Simulation summary

* Si4O5N2 in the amorphous state, one HF molecule: r2SCAN+rVV10 (remark: not checked against measurements; a learned potential made the glass; for the intact gas, which may also react with the glass) solution energy E_sol at the lowest-energy site (gas-phase reference, negative = bound, median over 5 simulation cells) -0.59 eV, ZPE-corrected solution energy at the most stable site (relative to the free gas, negative if bound, median of 5 cells) -0.52 eV
* AlHCl2 on the γ-TiAl(110) surface terminated by Al: r2SCAN+rVV10//rev-vdW-DF2 (remark: the same calculation in rev-vdW-DF2 missed its lab check; the slab's lower magnetic state isn't used) adsorption energy E_ads (negative = bound) -2.17 eV, formation energy referenced to solid Al and gas-phase HCl and H2 -3.85 eV
* bare Ru(0001), reaction Ru(tmm)(CO)3 → C7H5O3Ru* + H* (by C-H scission; Ru(tmm)(CO)3 = tricarbonyl(trimethylenemethane)ruthenium) at a full inhibitor layer of 1-hexyne (bound by BuCCH → C6H9* + ½ H2; 6.3 per nm²), less one molecule per cell,, 1.57 nm² cell: r2SCAN+rVV10 (remark: not checked against measurements) ETS relative to the separated reactants 1.99 eV, activation barrier relative to the adsorbed state 2.42 eV, change in transition-state energy due to the inhibitor (inhibited − uninhibited, most favorable site on each) 5.62 eV, E(adsorbed products) − E(separated reactants) 1.73 eV
* Pt single atom on freestanding graphene with a V6 hole (one C6 ring removed) edged by 6 substitutional N atoms: RPBE on r2SCAN+rVV10 geometries (remark: the same calculation in r2SCAN+rVV10 missed its lab check) binding energy at the most stable site, relative to the free atom (positive = bound) 3.21 eV, relative energy of the deepest site (zero: adatom on pristine sheet) -2.12 eV
* the gas-phase dissociative ionization e⁻ + AlMe(NH2) → Al(NH2) + CH3⁺ + 2 e⁻: B2GP-PLYP-D3(BJ)//ωB97X-D3(BJ) (remark: not checked against measurements) thermochemical threshold at 0 K 11.42 eV
* HfZrO4 (Pc), vacancy of O next to a vacancy of O, polar orthorhombic phase, Hf and Zr in alternate (001) planes, charge -1, spin 1/2, on the O site with 2 Hf and 2 Zr at a mean 2.19 Å and the O site with 2 Hf and 2 Zr at a mean 2.19 Å, about C1 symmetry, nucleus: Zr with 6 O at 2.09 to 2.33 Å, 3.44 Å from the atom with the most spin: PBEsol on HSE06 geometries (remark: this charge is never the stable one) spin density integrated over the atom's Voronoi cell 0.081 electrons
* cubic scandium oxide, P interstitial defect: r2SCAN meta-GGA Bader charge on P for defect charge state q = +5 3.89 e, Bader charge on P for defect charge state q = +3 2.31 e, Bader charge on P for defect charge state q = +1 0.95 e, Bader charge on P for defect charge state q = -1 -0.27 e
* polar orthorhombic (Pca21) ZrO2 with Mg on 3.12% of the cation sites and compensating vacancies on 1.56% of the O sites, (001) film at +3% biaxial strain, one quasi-random Zr31MgO63 cell, uniform polarization reversal with the polar and spacer layers swapping roles: DFT-LDA (remark: not checked against measurements) energy offset of the reversed-polarization state from the starting state, without dopant migration 11.8 meV per formula unit, spontaneous polarization Ps (half the switched charge along c) 42.3 μC/cm2
* gaseous MnO2F, name: fluorodioxomanganese: ωB97X-D3(BJ) (remark: a ground state's spin is unsure) distance from central Mn to ligand O 1.542 Å, Mn-F internuclear distance 1.730 Å, F–Mn–O angle 119 degrees, angle subtended at Mn by two O atoms 123 degrees
* gas-phase dissociative ionization e⁻ + BMe2(O2CH) → BMe(O2CH) + CH3⁺ + 2 e⁻: ωB97M-V//ωB97X-D3(BJ) (remark: not checked against measurements) thermochemical threshold at 0 K 13.20 eV
* reaction cyclo[CH2CH2CH2CHCHCH]* → chd* + H* on Si-terminated Mo3Si(110), chd: 1,3-cyclohexadiene: harmonic transition-state theory on r2SCAN+rVV10//rev-vdW-DF2 (remark: the same calculation in rev-vdW-DF2 missed its lab check on barriers) log10(kf/s⁻¹) at 200 °C 2.3, log10(kf/s⁻¹) at 300 °C 4.2, log10(kf/s⁻¹) at 400 °C 5.5, log10 of the backward rate constant in site⁻¹ s⁻¹ at 300 °C and unit coverages 7.8
* Si(001)-2×1 surface without adsorbates, band of the Ge-H stretch of GeH bonded to Ge and two Si (one mode per cell) at the reacting site after the step SiH2Cl2(g) → SiHCl2* + H* (at the two atoms of one dimer (bare Ge and bare Ge)), in-plane cell area of 2.4 nm²: rev-vdW-DF2 (remark: not checked against measurements; the product may have lower forms) infrared band strength per cell for out-of-plane polarisation 14 km/mol
* reaction Mo(CH3NCH2)* → Mo* + CH3NCH2* on Mo/N-terminated β-Mo2N(001): rev-vdW-DF2 (remark: this method puts whole depositions too far uphill) ΔrE for separately adsorbed species -0.02 eV
* alpha-quartz silica, P substitutional on Si: HSE06 hybrid DFT (remark: this method missed its lab check) highest stable defect charge state 1 e, lowest thermodynamically stable charge state -1 e
* Mo (110), bare, H2 adsorbed on a full inhibitor layer of acetylacetone (enol) (bound by Hacac → C5H7O2* + ½ H2; 3.3 per nm²), 1.54 nm² surface unit cell, gas-phase pressure of 10 Pa: transition-state theory on rev-vdW-DF2//r2SCAN+rVV10 (remark: r2SCAN+rVV10 missed its lab check on layers' densities and losses) log10 of the fractional coverage of physisorbed or chemisorbed intact molecules in equilibrium with the gas at 250 °C, not counting reactions -6.9
* (10-14) NiCl2, reaction Ni* + 2 Cl* + 2 CH3SH(g) → Ni vacancy + Ni(SCH3)2(g) + 2 HCl(g) at a top Ni atom (originally bonded to 5 Cl), surface area of 1.44 nm² per cell: ωB97M-V//r2SCAN+rVV10 (remark: r2SCAN+rVV10 missed its lab check on which materials etch; another spin state is close in energy) overall reaction energy per removed atom 4.45 eV